Calculated properties

single gas-phase pair of neutral C and Ga atoms, lowest electronic state found, classical scattering by the repulsive part of the potential, by centre-of-mass energy | scalar-relativistic MP2 (remark: not checked against measurements) | transport cross-section σtr at E = 100 eV: 2.10 Å² | transport cross-section σtr at E = 300 eV: 1.15 Å² | transport cross-section σtr at E = 1000 eV: 0.547 Å² | transport cross-section σtr at E = 3000 eV: 0.226 Å²
single gas-phase pair of neutral Sc and Mo atoms, lowest electronic state found, classical scattering by the repulsive part of the potential, by centre-of-mass energy | scalar-relativistic CCSD(T) (remark: not checked against measurements; less sure, as one determinant describes the pair poorly) | transport cross-section σtr at E = 100 eV: 3.82 Å² | transport cross-section σtr at E = 300 eV: 2.41 Å² | transport cross-section σtr at E = 1000 eV: 1.32 Å²
an isolated pair of neutral O and Ti atoms, lowest electronic state found, classical scattering by the repulsive part of the potential, by centre-of-mass energy | scalar-relativistic LDA (remark: not checked against measurements) | transport cross-section σtr at E = 100 eV: 1.94 Å² | transport cross-section σtr at E = 300 eV: 1.18 Å² | transport cross-section σtr at E = 1000 eV: 0.569 Å² | transport cross-section σtr at E = 3000 eV: 0.232 Å²
single gas-phase pair of neutral Co and I atoms, lowest electronic state found, classical scattering by the repulsive part of the potential, by centre-of-mass energy | scalar-relativistic LDA (remark: not checked against measurements) | transport cross-section σtr at E = 100 eV: 4.29 Å² | transport cross-section σtr at E = 300 eV: 2.76 Å² | transport cross-section σtr at E = 1000 eV: 1.51 Å² | transport cross-section σtr at E = 3000 eV: 0.802 Å²
single gas-phase pair of neutral Br and Pb atoms, lowest electronic state found, classical scattering by the repulsive part of the potential, by centre-of-mass energy | scalar-relativistic r²SCAN (remark: not checked against measurements) | transport cross-section σtr at E = 100 eV: 5.37 Å² | transport cross-section σtr at E = 300 eV: 3.43 Å² | transport cross-section σtr at E = 1000 eV: 1.95 Å² | transport cross-section σtr at E = 3000 eV: 1.07 Å²
single gas-phase pair of neutral Zn and Tc atoms, lowest electronic state found, classical scattering by the repulsive part of the potential, by centre-of-mass energy | scalar-relativistic CCSD(T) (remark: not checked against measurements) | transport cross-section σtr at E = 100 eV: 4.14 Å² | transport cross-section σtr at E = 300 eV: 2.56 Å² | transport cross-section σtr at E = 1000 eV: 1.41 Å² | transport cross-section σtr at E = 3000 eV: 0.771 Å²
an isolated pair of neutral Mg and Sb atoms, lowest electronic state found, classical scattering by the repulsive part of the potential, by centre-of-mass energy | scalar-relativistic MP2 (remark: not checked against measurements; less sure, as one determinant describes the pair poorly; the basis may hold a barely bound electron too tightly) | transport cross-section σtr at E = 3000 eV: 0.538 Å²
single gas-phase pair of neutral Tc and Cs atoms, lowest electronic state found, classical scattering by the repulsive part of the potential, by centre-of-mass energy | scalar-relativistic PBE0 (remark: not checked against measurements) | transport cross-section σtr at E = 100 eV: 5.52 Å² | transport cross-section σtr at E = 300 eV: 3.55 Å² | transport cross-section σtr at E = 1000 eV: 1.97 Å² | transport cross-section σtr at E = 3000 eV: 1.07 Å²
an isolated pair of neutral Au and Hg atoms, lowest electronic state found, classical scattering by the repulsive part of the potential, by centre-of-mass energy | scalar-relativistic MP2 (remark: not checked against measurements) | transport cross-section σtr at E = 100 eV: 6.13 Å²
Hg + Hg system (two neutral atoms in free space), lowest electronic state found, classical scattering by the repulsive part of the potential, by centre-of-mass energy | scalar-relativistic r²SCAN (remark: not checked against measurements) | transport cross-section σtr at E = 100 eV: 6.29 Å² | transport cross-section σtr at E = 300 eV: 4.14 Å² | transport cross-section σtr at E = 1000 eV: 2.42 Å² | transport cross-section σtr at E = 3000 eV: 1.40 Å²
single gas-phase pair of neutral Lu and Au atoms, lowest electronic state found, classical scattering by the repulsive part of the potential, by centre-of-mass energy | scalar-relativistic LDA (remark: not checked against measurements) | transport cross-section σtr at E = 100 eV: 5.30 Å² | transport cross-section σtr at E = 300 eV: 3.56 Å² | transport cross-section σtr at E = 1000 eV: 2.16 Å² | transport cross-section σtr at E = 3000 eV: 1.28 Å²
single gas-phase pair of neutral K and Ni atoms, lowest electronic state found, classical scattering by the repulsive part of the potential, by centre-of-mass energy | scalar-relativistic CCSD(T) (remark: not checked against measurements; less sure, as one determinant describes the pair poorly) | transport cross-section σtr at E = 100 eV: 3.03 Å² | transport cross-section σtr at E = 300 eV: 1.83 Å² | transport cross-section σtr at E = 1000 eV: 0.987 Å² | transport cross-section σtr at E = 3000 eV: 0.480 Å²
single gas-phase pair of neutral C and F atoms, lowest electronic state found, classical scattering by the repulsive part of the potential, by centre-of-mass energy | scalar-relativistic r²SCAN (remark: not checked against measurements) | transport cross-section σtr at E = 100 eV: 1.17 Å² | transport cross-section σtr at E = 300 eV: 0.660 Å² | transport cross-section σtr at E = 1000 eV: 0.258 Å² | transport cross-section σtr at E = 3000 eV: 0.0853 Å²
single gas-phase pair of neutral Sr and W atoms, lowest electronic state found, classical scattering by the repulsive part of the potential, by centre-of-mass energy | scalar-relativistic PBE0 (remark: not checked against measurements) | transport cross-section σtr at E = 100 eV: 5.03 Å² | transport cross-section σtr at E = 300 eV: 3.25 Å² | transport cross-section σtr at E = 1000 eV: 1.85 Å² | transport cross-section σtr at E = 3000 eV: 1.02 Å²
single gas-phase pair of neutral Au and Tl atoms, lowest electronic state found, classical scattering by the repulsive part of the potential, by centre-of-mass energy | scalar-relativistic r²SCAN (remark: not checked against measurements) | transport cross-section σtr at E = 100 eV: 6.19 Å² | transport cross-section σtr at E = 300 eV: 4.11 Å² | transport cross-section σtr at E = 1000 eV: 2.42 Å² | transport cross-section σtr at E = 3000 eV: 1.40 Å²
single gas-phase pair of neutral Ge and Kr atoms, lowest electronic state found, classical scattering by the repulsive part of the potential, by centre-of-mass energy | scalar-relativistic Hartree-Fock (remark: not checked against measurements) | transport cross-section σtr at E = 100 eV: 4.39 Å² | transport cross-section σtr at E = 300 eV: 2.60 Å² | transport cross-section σtr at E = 1000 eV: 1.41 Å² | transport cross-section σtr at E = 3000 eV: 0.738 Å²